Calculated properties

Q: What does HSE06 give for an O vacancy with added N near the interface of orthorhombic Hf0.5Zr0.5O2(100) on amorphous SiO2 (in o-Hf0.5Zr0.5O2, 0.3 Å away from interface 1) (remark: one site in one model; includes a wider rearrangement of the stack; not checked against measurements)?
A: The dissociation energy for release of a free N atom, defect charge q = +2 in both initial and final states is 1.70 eV and the dissociation energy for release of a free N atom, defect charge q = +1 in both initial and final states is 4.25 eV.

Task: estimate the r²SCAN+rVV10 result for the reaction O-Mo(NtBu)2(NMe2)* + NH3 → O-Mo(NtBu)2(NH2)* + HNMe2 (co-reactant's ligand exchange; following O-H* + Mo(NtBu)2(NMe2)2 → O-Mo(NtBu)2(NMe2)* + HNMe2; the grafted Mo is bonded to one O of the surface) on α-cristobalite SiO2(101) surface with a single-silanol density of 4.9 nm⁻² (surface cell area 1.63 nm²).
Answer: Bader charge of reacting Mo (TS) 2.35 e and Bader charge of reacting H (TS) 0.51 e